First-principles data

According to MN15-L, ordered In0.5Ga0.5As0.5Sb0.5 [R3m, no. 160] has a calculated VBM–CBM gap of 0.00 eV.
At the WC level, Ba2AgSb [R3m] shows a formation energy from the elements of -0.54 eV atom⁻¹.
According to PBEsol0, ordered NaGaSTe0.5Se0.5 [Pm, no. 6] has a calculated VBM–CBM gap of 1.80 eV.
According to DFT-PBEsol, NaS3 [Imm2] has a formation energy from the elements of -0.44 eV atom⁻¹.
At the B3PW91 level, ordered ZnGa0.5Al1.5O4 [R-3m, no. 166] ((0001) in-plane biaxial strain of -1.2%) shows a calculated lowest direct bandgap of 5.889 eV.
According to DFT (LDA), Sr2AuCu [R3m, no. 160] (remark: doubtful) has an average vF of 4.562 10⁵ m/s.
According to r2SCAN+SOC, MgLu2GeO6 [R3, no. 146] ((0001) in-plane biaxial strain of +1.2%) has a mean atomic volume of 11.2 Å³ per atom.
According to r2SCAN+D3(BJ), alpha-Bi2Te3 (uniaxially strained by +1.5% along [11-20]) has a lowest zone-center optical phonon frequency (negative if imaginary) of 38.25 cm⁻¹.